Within HSE, Y on Hf's site near the interface of monoclinic HfO2(001) on amorphous SiO2 (site 0.9 Å inside monoclinic HfO2, counted from interface 2, coordinated to 7 O) (remark: one site in one model; a metastable level; this method missed its lab check) is found to have a (+1/0) charge transition level above the VBM of monoclinic HfO2 of 1.54 eV, a (+1/0) defect level below EC of monoclinic HfO2 of 4.14 eV, a +1/0 trap level above the valence band edge of amorphous SiO2 of 2.15 eV, an E_CBM(a-SiO2) − ε(+1/0) of 5.32 eV, a (0/-1) charge transition level above the VBM of monoclinic HfO2 of 1.45 eV and a (0/-1) defect level below EC of monoclinic HfO2 of 4.23 eV.